Computed values

With LC-ωPBE, we obtain for a Ge dangling bond (backed by two Ge and one Si) near the interface of SiO2 on relaxed Si0.25Ge0.75(001) (0.5 Å into the Si0.25Ge0.75 from interface 2, total charge 0, reaction: Ge• + H2O → Ge-OH + H) (remark: one path at one site in one model; the released atom ends up bonded, not free; not checked against measurements) a forward activation energy of 1.68 eV, a back-reaction barrier, E_b,rev of 1.07 eV and a ΔE_rxn of 0.61 eV.
Calculations on a regular Si-O bond near the interface of Al2O3 on Si(001) (0.0 Å into the Si from interface 1, the upper (001) face of Si against Al2O3, total charge 0, reaction: Si-O + H2O → Si-OH + H-O) with DFT (r2SCAN) (remark: one path at one site in one model; the bonds that change differ from those named; not checked against measurements) yield a forward activation energy of 2.14 eV, a back-reaction barrier, E_b,rev of 0.88 eV and a ΔE_rxn of 1.26 eV.
With DFT (r2SCAN), we obtain for a Si dangling bond (backed by three Si, a model of the Pb1 centre) near the interface of Si4O5N2 on a Si(001) substrate (1.0 Å into the Si from interface 2, total charge 0, reaction: Si-H + H′2 → Si-H′ + HH′) (remark: one path at one site in one model; an end point may not be fully relaxed; the same calculation in HSE06 missed its lab check) a forward activation energy of 3.23 eV, a back-reaction barrier, E_b,rev of 3.23 eV and a ΔE_rxn of 0.00 eV.
With LC-ωPBE, we obtain for a N3≡Ga• dangling bond near the SiO2/Al0.25Ga0.75N polar-face interfaces (0.6 Å into the Al0.25Ga0.75N from interface 1, the metal face, (0001), of Al0.25Ga0.75N against SiO2, total charge 0, reaction: among the atoms of Ga• + HF, a step that breaks O-H and forms O-H) (remark: one path at one site in one model; a more direct path may be much lower; the reactants have a lower arrangement; not checked against measurements) a forward activation energy of 1.33 eV.
With r²SCAN+rVV10, we obtain for a regular Hf-O bond near the interface of amorphous HfO2 on amorphous SiO2 (2.1 Å into the amorphous HfO2 from interface 1, total charge 0, reaction: among the atoms of Hf-O + H2O, a step that breaks Hf-O, Hf-O, Hf-O and O-H and forms Hf-O, Hf-O, Hf-O, Hf-O, Hf-O and O-H) (remark: one path at one site in one model; a more direct path may be much lower; not checked against measurements) a forward activation energy of 2.28 eV and a back-reaction barrier, E_b,rev of 0.85 eV.
Calculations on a Si dangling bond (backed by two Si and one O) near the interface of SiO2 on Si(001) (model 3) (0.7 Å into the Si from interface 2, total charge +1, reaction: Si-H + H on an anion → bare Si + H2) with HISS (remark: one path at one site in one model; the H2 is bound to the site; the same calculation in HSE06 missed its lab check) yield a forward activation energy of 0.27 eV, a back-reaction barrier, E_b,rev of 0.08 eV and a ΔE_rxn of 0.19 eV.
With DFT (r2SCAN), we obtain for an O vacancy near the HfO2/SiO2/Si0.75Ge0.25(001) interface (Si0.75Ge0.25 strained to Si) (0.3 Å into the Si0.75Ge0.25 from interface 1, the upper (001) face of Si0.75Ge0.25 against SiO2, total charge 0, reaction: Si-Si + H2O → Si-OH + H-Si) (remark: one path at one site in one model; not checked against measurements) a forward activation energy of 3.20 eV, a back-reaction barrier, E_b,rev of 1.67 eV and a ΔE_rxn of 1.53 eV.
With LC-ωPBE, we obtain for a C dangling bond (backed by three Si) near the interface of Al2O3 on 4H-SiC(0001) (0.9 Å into the 4H-SiC from interface 2, the C face, (000-1), of 4H-SiC against Al2O3, total charge 0, reaction: C• + H2 → C-H + H) (remark: one path at one site in one model; the released atom ends up bonded, not free; the same calculation in HSE06 missed its lab check) a forward activation energy of 0.09 eV.
Calculations on an O vacancy near the o-Hf0.5Zr0.5O2(100)/a-SiO2 interface (5.0 Å into the amorphous SiO2 from interface 1, total charge 0, reaction: Si-Si + H2O → Si-OH + H-Si) with DFT (r2SCAN) (remark: one path at one site in one model; may include a change elsewhere in the stack; the start differs between HSE06 and r2SCAN; not checked against measurements) yield a forward activation energy of 1.26 eV.
With RPBE, we obtain for a near-interface N dangling bond in Al2O3/Al0.25Ga0.75N(0001) with two N-Ga back bonds and one N-Al back bond (1.1 Å into the Al0.25Ga0.75N from interface 2, the N face, (000-1), of Al0.25Ga0.75N against Al2O3, total charge 0, reaction: N• + H2 → N-H + H) (remark: one path at one site in one model; the start was held apart, and is no minimum; a doubtful saddle; no saddle lies above both ends; not checked against measurements) a forward activation energy of 0.00 eV.
With hybrid DFT (HSE06), we obtain for regular O site near the interface between amorphous InGa3Zn2O8 and amorphous HfO2 on top of it (2.5 Å into the amorphous InGa3Zn2O8 from interface 1, total charge +1, reaction: O-H → H on another O, sought towards the channel's middle) (remark: one path at one site in one model; not checked against measurements) a forward activation energy of 0.41 eV, a back-reaction barrier, E_b,rev of 1.41 eV and a ΔE_rxn of -1.00 eV.
With DFT (r2SCAN), we obtain for regular O site near the interface between amorphous In3GaZn2O8 and amorphous Al2O3 on top of it (1.4 Å into the amorphous Al2O3 from interface 2, total charge +1, reaction: O-H → H on another O, sought towards the channel's middle) (remark: one path at one site in one model; may include a change elsewhere in the stack; not checked against measurements) a forward activation energy of 0.78 eV, a back-reaction barrier, E_b,rev of 2.08 eV and a ΔE_rxn of -1.30 eV.
With hybrid DFT (HSE06), we obtain for ordinary Zn–O bond in the vicinity of the interface of amorphous Al2O3 on amorphous InGaZn4O7 (0.2 Å into the amorphous Al2O3 from interface 1, total charge 0, reaction: Zn-O + H2O → Zn-OH + H-O) (remark: one path at one site in one model; not checked against measurements) a forward activation energy of 1.45 eV, a back-reaction barrier, E_b,rev of 1.29 eV and a ΔE_rxn of 0.16 eV.
With HISS, we obtain for a Ga dangling bond (backed by two As and one O) near the interface of Al2O3 on Ga-terminated GaAs(001) (0.5 Å into the GaAs from interface 2, the lower cation-terminated (001) face of GaAs against Al2O3, total charge +1, reaction: Ga-H + H in a bond of the channel → bare Ga + H2) (remark: one path at one site in one model; the bonds that change differ from those named; the reactants have a lower arrangement; not checked against measurements) a forward activation energy of 0.88 eV and a ΔE_rxn of -0.37 eV.
Calculations on O vacancy close to the Si(001)/HfO2 interface (0.3 Å into the amorphous HfO2 from interface 1, the upper (001) face of Si against HfO2, total charge +1, reaction: H in the O vacancy → the vacancy + H on a nearby anion) with hybrid DFT (HSE06) (remark: one path at one site in one model; not checked against measurements) yield a forward activation energy of 2.06 eV, a back-reaction barrier, E_b,rev of 2.20 eV and a ΔE_rxn of -0.14 eV.
With hybrid DFT (HSE06), we obtain for a Si dangling bond backed by two C and one N near the nitrided SiO2/4H-SiC(11-20) interface (0.6 Å into the 4H-SiC from interface 1, total charge 0, reaction: Si-H + H′2 → Si-H′ + HH′) (remark: one path at one site in one model; an end point may not be fully relaxed; the path dips below its start; this method missed its lab check) a forward activation energy of 2.13 eV and a ΔE_rxn of 0.33 eV.